B2GP-PLYP-D3(BJ)//ωB97X-D3(BJ) gives gaseous Mo(PH3) (name: (phosphine)molybdenum) (remark: the quintet is spin-contaminated, so the true gap may differ much; a species has a lower, rearranged form) an E_elec(S=2) − E_elec(S=3) of 0.39 eV. PBE0-D3(BJ)//ωB97X-D3(BJ) predicts that gaseous Mo(Me-amd)⁻ (septet, anion of: (N,N'-dimethylacetamidinato)molybdenum) (remark: a ground state's spin is unsure) has an E_elec(S=2) − E_elec(S=3) of 0.27 eV. ωB97M-V//ωB97X-D3(BJ) gives gaseous MnCl (name: manganese monochloride) (remark: the quintet is spin-contaminated, so the true gap may differ much) an E_elec(S=2) − E_elec(S=3) of 0.21 eV. PBE0-D3(BJ)//ωB97X-D3(BJ) gives gaseous MnI (name: manganese monoiodide) (remark: the quintet is spin-contaminated, so the true gap may differ much) an E_elec(S=2) − E_elec(S=3) of 0.66 eV. ωB97M-V//ωB97X-D3(BJ) predicts that gaseous CrI⁻ (septet, anion of: chromium monoiodide) (remark: the quintet is spin-contaminated, so the true gap may differ much; a ground state's spin is unsure) has an E_elec(S=2) − E_elec(S=3) of 0.14 eV. B2GP-PLYP-D3(BJ)//ωB97X-D3(BJ) predicts that gaseous MnCpF⁻ (septet, anion of: (cyclopentadienyl)fluoromanganese) (remark: a ground state's spin is unsure; the ion may have a lower form) has an E_elec(S=2) − E_elec(S=3) of 0.06 eV. PBE0-D3(BJ)//ωB97X-D3(BJ) predicts that gaseous Mo(MeCp)⁻ (septet, anion of: (methylcyclopentadienyl)molybdenum) (remark: the quintet is spin-contaminated, so the true gap may differ much) has an E_elec(S=2) − E_elec(S=3) of 0.62 eV. ωB97M-V//ωB97X-D3(BJ) predicts that gaseous Mn(OAc) (name: (acetato)manganese) (remark: the quintet is spin-contaminated, so the true gap may differ much) has an E_elec(S=2) − E_elec(S=3) of 0.35 eV. B2GP-PLYP-D3(BJ)//ωB97X-D3(BJ) gives gaseous ReI (name: rhenium monoiodide) (remark: a ground state's spin is unsure) an E_elec(S=2) − E_elec(S=3) of 0.12 eV. PBE0-D3(BJ)//ωB97X-D3(BJ) predicts that gaseous MoCl⁻ (septet, anion of: molybdenum monochloride) (remark: the quintet is spin-contaminated, so the true gap may differ much; a ground state's spin is unsure) has an E_elec(S=2) − E_elec(S=3) of 0.37 eV. r2SCAN-D4//ωB97X-D3(BJ) predicts that gaseous CrCp⁻ (septet, anion of: (cyclopentadienyl)chromium) (remark: the quintet is spin-contaminated, so the true gap may differ much) has an E_elec(S=2) − E_elec(S=3) of 0.73 eV.